First-principles data

## the gas-phase ion-pair formation e⁻ + AcOH → CH2C(O)OH⁺ (rearranged) + H⁻ + e⁻, parent molecule: acetic acid
CCSD(T)//ωB97X-D3(BJ) results
remark: not checked against measurements
0 K thermochemical limit for the reaction: 11.61 eV

## gas-phase dissociative ionization e⁻ + GeMeI2 → GeI2⁺ + CH3 + 2 e⁻
CCSD(T)//ωB97X-D3(BJ) results
remark: not checked against measurements
0 K thermochemical limit for the reaction: 10.35 eV

## the gas-phase ion-pair formation e⁻ + InMe(OH)2 → In(OH)2⁻ + CH3⁺ + e⁻
PBE0-D3(BJ)//ωB97X-D3(BJ) results
remark: not checked against measurements
0 K thermochemical limit for the reaction: 10.26 eV

## gas-phase dissociative electron attachment e⁻ + AlH3(SMe2) → AlH2(SMe2)⁻ + H
ωB97M-V//ωB97X-D3(BJ) results
remark: not checked against measurements
0 K thermochemical limit for the reaction: 3.05 eV

## gas-phase dissociative electron attachment e⁻ + ZnMe(OEt) → ZnMe + OEt⁻
CCSD(T)//ωB97X-D3(BJ) results
remark: not checked against measurements
0 K thermochemical limit for the reaction: 2.27 eV

## the gas-phase dissociative electron attachment e⁻ + Ti(vinyl)Cl3 → Ti(vinyl)Cl2 + Cl⁻
PBE0-D3(BJ)//ωB97X-D3(BJ) results
remark: not checked against measurements
0 K thermochemical limit for the reaction: 0.44 eV

## gas-phase dissociative ionization e⁻ + Ru(acac)(cod) → Ru(cod) + acac⁺ (rearranged) + 2 e⁻, acac: acetylacetonato, cod: 1,5-cyclooctadiene
PBE0-D3(BJ)//ωB97X-D3(BJ) results
remark: not checked against measurements
0 K thermochemical limit for the reaction: 12.52 eV

## the gas-phase ion-pair formation e⁻ + Co(tBu-dad) → Co⁺ + tBu-dad⁻ + e⁻, tBu-dad: 1,4-di-tert-butyl-1,4-diazabutadiene
PBE0-D3(BJ)//ωB97X-D3(BJ) results
remark: not checked against measurements; a ground state's spin is unsure
0 K thermochemical limit for the reaction: 9.43 eV

## the gas-phase ion-pair formation e⁻ + SiF2(NH2) → SiF(NH2)⁺ + F⁻ + e⁻
r2SCAN-D4//ωB97X-D3(BJ) results
remark: not checked against measurements
0 K thermochemical limit for the reaction: 10.55 eV

## gas-phase dissociative electron attachment e⁻ + AsCl2(OtBu) → AsCl(OtBu)⁻ + Cl
PBE0-D3(BJ)//ωB97X-D3(BJ) results
remark: not checked against measurements
0 K thermochemical limit for the reaction: 2.03 eV

## gas-phase dissociative ionization e⁻ + PhOMe → C7H7O⁺ (SMILES [CH2]Oc1ccccc1) + H + 2 e⁻, parent molecule: anisole
CCSD(T)//ωB97X-D3(BJ) results
0 K thermochemical limit for the reaction: 11.02 eV

## gas-phase ion-pair formation e⁻ + CH2=CMeCOOMe → CH3OC(O)CCH2⁺ (rearranged) + CH3⁻ + e⁻, parent molecule: methyl methacrylate
r2SCAN-D4//ωB97X-D3(BJ) results
remark: not checked against measurements
0 K thermochemical limit for the reaction: 12.24 eV

## process LaCl3(g) + e⁻ → LaCl2(g) + Cl⁺(g) + 2e⁻
B2GP-PLYP-D3(BJ)//ωB97X-D3(BJ) results
remark: not checked against measurements
0 K thermochemical limit for the reaction: 18.12 eV

## ion-pair production in the gas phase (e + CH3Br → CH3⁺ + Br⁻ + e)
CCSD(T)//ωB97X-D3(BJ) results
remark: not checked against measurements
0 K thermochemical limit for the reaction: 9.45 eV

## dissociative electron attachment to gas-phase AlH3(NH3) producing AlH3⁻ and NH3
ωB97M-V//ωB97X-D3(BJ) results
remark: not checked against measurements
0 K thermochemical limit for the reaction: 0.86 eV

## gas-phase dissociative ionization e⁻ + Sc(vinyl)Cl2 → ScCl2 + C2H3⁺ + 2 e⁻
r2SCAN-D4//ωB97X-D3(BJ) results
remark: not checked against measurements
0 K thermochemical limit for the reaction: 12.21 eV

## gas-phase ion-pair formation e⁻ + Mo(iPrCp)2H → Mo(iPrCp)H⁺ + iPrCp⁻ + e⁻
B2GP-PLYP-D3(BJ)//ωB97X-D3(BJ) results
remark: not checked against measurements; a ground state's spin is unsure
0 K thermochemical limit for the reaction: 9.64 eV

## gas-phase dissociative electron attachment e⁻ + iPrNH2 → CH3CHNH2⁻ + CH3, parent molecule: isopropylamine
PBE0-D3(BJ)//ωB97X-D3(BJ) results
remark: not checked against measurements
0 K thermochemical limit for the reaction: 3.96 eV

## dissociative ionization of gaseous Si(SiH3)Cl2 to SiCl2⁺ + SiH3 + 2e⁻ by electron impact
B2GP-PLYP-D3(BJ)//ωB97X-D3(BJ) results
remark: not checked against measurements
0 K thermochemical limit for the reaction: 11.08 eV

## gas-phase dissociative ionization e⁻ + PtHMe3 → PtMe3 + H⁺ + 2 e⁻
B2GP-PLYP-D3(BJ)//ωB97X-D3(BJ) results
remark: not checked against measurements
0 K thermochemical limit for the reaction: 15.89 eV

## gas-phase electron-impact dissociative ionization SCl + e⁻ → Cl⁺ + S + 2e⁻
r2SCAN-D4//ωB97X-D3(BJ) results
remark: not checked against measurements
0 K thermochemical limit for the reaction: 16.10 eV

## the gas-phase dissociative ionization e⁻ + AlCl(NMe3) → AlCl⁺ + NMe3 + 2 e⁻
ωB97M-V//ωB97X-D3(BJ) results
remark: not checked against measurements
0 K thermochemical limit for the reaction: 9.88 eV

## gas-phase dissociative ionization e⁻ + Co(C2Me2)(CO)(NO) → Co(C2Me2)(CO)⁺ + NO + 2 e⁻, C2Me2: 2-butyne
B2GP-PLYP-D3(BJ)//ωB97X-D3(BJ) results
remark: not checked against measurements
0 K thermochemical limit for the reaction: 7.76 eV

## Cl atom elimination from TiCl(NH2)3 upon gas-phase electron capture to leave the Ti(NH2)3⁻ anion
B2GP-PLYP-D3(BJ)//ωB97X-D3(BJ) results
remark: not checked against measurements; a ground state's spin is unsure
0 K thermochemical limit for the reaction: 4.85 eV

## ion-pair production in the gas phase (e + NbO(NH2)3 → Nb(NH2)3⁺ + O⁻ + e)
B2GP-PLYP-D3(BJ)//ωB97X-D3(BJ) results
remark: not checked against measurements; a structure keeps a stray imaginary mode
0 K thermochemical limit for the reaction: 12.44 eV

## the gas-phase ion-pair formation e⁻ + Si(OMe)3(OAc) → Si(OMe)3⁺ + OAc⁻ + e⁻
ωB97M-V//ωB97X-D3(BJ) results
remark: not checked against measurements
0 K thermochemical limit for the reaction: 8.27 eV

## gas-phase ion-pair formation e⁻ + GeEtCl3 → GeCl3⁻ + C2H5⁺ + e⁻
r2SCAN-D4//ωB97X-D3(BJ) results
remark: not checked against measurements
0 K thermochemical limit for the reaction: 7.50 eV

## gas-phase dissociative ionization e⁻ + Sn(acac) → Sn + acac⁺ (rearranged) + 2 e⁻, acac: acetylacetonato
CCSD(T)//ωB97X-D3(BJ) results
remark: not checked against measurements; an atom's spin-orbit lowering may be too small
0 K thermochemical limit for the reaction: 11.92 eV

## CH2Cl⁺ + I + 2e⁻ channel in electron ionization of gaseous CH2ClI
ωB97M-V//ωB97X-D3(BJ) results
0 K thermochemical limit for the reaction: 10.69 eV

## the gas-phase dissociative electron attachment e⁻ + MoFCl5 → MoCl5⁻ + F
PBE0-D3(BJ)//ωB97X-D3(BJ) results
remark: not checked against measurements
0 K thermochemical limit for the reaction: -1.39 eV

## gas-phase dissociative electron attachment e⁻ + SiF4(NMe3) → SiF4⁻ + NMe3
ωB97M-V//ωB97X-D3(BJ) results
remark: not checked against measurements
0 K thermochemical limit for the reaction: 0.89 eV

## gas-phase dissociative ionization e⁻ + BH2(NEtMe) → BH2⁺ + NEtMe + 2 e⁻
PBE0-D3(BJ)//ωB97X-D3(BJ) results
remark: not checked against measurements
0 K thermochemical limit for the reaction: 13.90 eV